DFT results

With HSE, we obtain for substitutional Ge on the Ga site in GaCdNi4Ti2 [P4/mmm] (1-in-4 replacement) (remark: doubtful: it relaxed to a cell whose proportions differ from the given one's by over 8%) a DOS within ~0.4 eV of EF of 0.559 states/eV per atom.